[HSE06 with spin–orbit coupling] BiTeSe [C2/m, monoclinic], conduction electrons: peak thermoelectric power factor per relaxation time at 300 K = 13 ×10¹⁰ W/(m K² s), peak thermoelectric power factor per relaxation time at 600 K = 30 ×10¹⁰ W/(m K² s), peak thermoelectric power factor per relaxation time at 900 K = 44 ×10¹⁰ W/(m K² s)
[HSE06 with spin–orbit coupling] Ag2MgGeS4 [I-4, tetragonal], hole carriers: peak thermoelectric power factor per relaxation time at 300 K = 28 ×10¹⁰ W/(m K² s), peak thermoelectric power factor per relaxation time at 600 K = 41 ×10¹⁰ W/(m K² s), peak thermoelectric power factor per relaxation time at 900 K = 45 ×10¹⁰ W/(m K² s)